Calculated properties

| Compound | Case | Theory | Remark | Total spin magnetic moment of the cell [μ_B] | Highest spin magnetic moment among all atomic sites [μ_B] |
|---|---|---|---|---|---|
| rutile MnF2 | Se on the F site, 1 out of 16 | RPBE | doubtful | 0.236 | 4.632 |